DFT results

compound  symmetry  system  theory  remark  result
Ba3(BO3)(PO4)  P63mc  electrons  HSE06 with spin–orbit coupling  -  thermopower S with 1e+18 carriers/cm³ at 300 K -441 μV/K; thermopower S with 1e+19 carriers/cm³ at 300 K -248 μV/K; thermopower S with 1e+20 carriers/cm³ at 300 K -86 μV/K; thermopower S with 1e+21 carriers/cm³ at 300 K -15 μV/K
tetragonal Be1 S5 Zn4  I-4m2, no. 119  conduction electrons  r²SCAN with spin–orbit coupling  -  thermopower S with 1e+18 carriers/cm³ at 300 K -310 μV/K; thermopower S with 1e+19 carriers/cm³ at 300 K -134 μV/K; thermopower S with 1e+20 carriers/cm³ at 300 K -37 μV/K
HfW2O8  P213  electrons  r²SCAN with spin–orbit coupling  The electrons are so heavy that they may hop rather than move in bands, which the calculation assumes  thermopower S with 1e+18 carriers/cm³ at 300 K -731 μV/K; thermopower S with 1e+19 carriers/cm³ at 300 K -532 μV/K; thermopower S with 1e+20 carriers/cm³ at 300 K -334 μV/K; thermopower S with 1e+21 carriers/cm³ at 300 K -132 μV/K
BaS  Pm-3m  electrons  r²SCAN with spin–orbit coupling  -  thermopower S with 1e+18 carriers/cm³ at 300 K -473 μV/K; thermopower S with 1e+19 carriers/cm³ at 300 K -277 μV/K; thermopower S with 1e+20 carriers/cm³ at 300 K -108 μV/K; thermopower S with 1e+21 carriers/cm³ at 300 K -28 μV/K
triclinic Hf3 O8 Zr1  P1, no. 1  free holes  HSE06 with spin–orbit coupling  -  thermopower S with 1e+18 carriers/cm³ at 300 K 625 μV/K; thermopower S with 1e+19 carriers/cm³ at 300 K 428 μV/K; thermopower S with 1e+20 carriers/cm³ at 300 K 242 μV/K; thermopower S with 1e+21 carriers/cm³ at 300 K 113 μV/K
orthorhombic Cs2 Pt3 S4  Fmmm, no. 69  conduction electrons  HSE06 with spin–orbit coupling  -  thermopower S with 1e+18 carriers/cm³ at 300 K -669 μV/K; thermopower S with 1e+19 carriers/cm³ at 300 K -471 μV/K; thermopower S with 1e+20 carriers/cm³ at 300 K -279 μV/K; thermopower S with 1e+21 carriers/cm³ at 300 K -106 μV/K
rock-salt potassium hydride  -  conduction electrons  r²SCAN with spin–orbit coupling  -  thermopower S with 1e+18 carriers/cm³ at 300 K -539 μV/K; thermopower S with 1e+19 carriers/cm³ at 300 K -343 μV/K; thermopower S with 1e+20 carriers/cm³ at 300 K -159 μV/K; thermopower S with 1e+21 carriers/cm³ at 300 K -43 μV/K
rhombohedral zinc cyanamide  R-3m, no. 166  free holes  HSE06 with spin–orbit coupling  -  thermopower S with 1e+18 carriers/cm³ at 300 K 722 μV/K; thermopower S with 1e+19 carriers/cm³ at 300 K 524 μV/K; thermopower S with 1e+20 carriers/cm³ at 300 K 326 μV/K; thermopower S with 1e+21 carriers/cm³ at 300 K 136 μV/K
SrGe6N8  Imm2  holes  r²SCAN with spin–orbit coupling  -  thermopower S with 1e+18 carriers/cm³ at 300 K 673 μV/K; thermopower S with 1e+19 carriers/cm³ at 300 K 475 μV/K; thermopower S with 1e+20 carriers/cm³ at 300 K 282 μV/K; thermopower S with 1e+21 carriers/cm³ at 300 K 112 μV/K
monoclinic Ag2 Ba3 Te4  C2/m, no. 12  conduction electrons  HSE06 with spin–orbit coupling  -  thermopower S with 1e+18 carriers/cm³ at 300 K -451 μV/K; thermopower S with 1e+19 carriers/cm³ at 300 K -259 μV/K; thermopower S with 1e+20 carriers/cm³ at 300 K -105 μV/K; thermopower S with 1e+21 carriers/cm³ at 300 K -24 μV/K
wurtsalt ZnZrN2  P3m1, no. 156  conduction electrons  r²SCAN with spin–orbit coupling  -  thermopower S with 1e+18 carriers/cm³ at 300 K -759 μV/K; thermopower S with 1e+19 carriers/cm³ at 300 K -560 μV/K; thermopower S with 1e+20 carriers/cm³ at 300 K -362 μV/K; thermopower S with 1e+21 carriers/cm³ at 300 K -166 μV/K
orthorhombic F2 Ge1 O1  Pnna, no. 52  conduction electrons  HSE06 with spin–orbit coupling  -  thermopower S with 1e+18 carriers/cm³ at 300 K -430 μV/K; thermopower S with 1e+19 carriers/cm³ at 300 K -237 μV/K; thermopower S with 1e+20 carriers/cm³ at 300 K -83 μV/K